With r2SCAN meta-GGA, we obtain for the (100) TaNiSi surface (Pnma, No. 62) (t_film = 9.2 Å) a density of states N(E) averaged over approximately EF ± 0.2 eV of 0.826 states/eV per atom.
With r²SCAN+rVV10, we obtain for ReCl₂Br₂ (Immm, No. 71) a maximum site-projected spin moment of 1.198 Bohr magnetons.